DFT results

crystal, symmetry, system, theory, remark, result
monoclinic Na₂SrMg(PO₄)₂, "C2/c, #15", hole carriers, HSE06+SOC, "The holes are so heavy that they may hop rather than move in bands, which the calculation assumes", maximum S²σ/τ at 300 K 13 ×10¹⁰ W/(m K² s); maximum S²σ/τ at 600 K 18 ×10¹⁰ W/(m K² s)
monoclinic CaCoP₄O₁₂, "C2/c, #15", at 300 K, r2SCAN+U, -, four-phonon scattering as a percentage of all scattering of heat-carrying phonons 15; coherences' conductivity κ_C as a percentage of total lattice thermal conductivity 20